Calculated properties

* Sc₂RuIr intermetallic (P4/mmm, tetragonal), on the lattice of Sc2RuNi: r2SCAN (remark: doubtful) electronic density of states near the Fermi level (within about 0.2 eV) 0.344 states/eV per atom